DFT-HSE06 gives NbTaLu2O8 (No. 2) a calculated smallest direct gap of 5.360 eV.